Computed values

[optPBE-vdW] monoclinic Ca3Ge4Mg4 [C2/m, monoclinic], Zn_{Ge} defect (6-fold site), 1 out of 12: average DOS within approximately ±0.4 eV of the Fermi level = 0.250 states/eV per atom
[SevenNet-0 (machine-learned potential)] Na2CN2 [C2/m] (remark: doubtful): arithmetic mean of the Voigt and Reuss shear moduli = 19.95 GPa, Young's modulus E in the Hill approximation = 51.85 GPa, elastic stiffness coefficient c11 = 64.28 GPa, elastic stiffness coefficient c12 = 18.53 GPa, elastic stiffness coefficient c13 = 22.24 GPa, elastic stiffness coefficient c33 = 168.9 GPa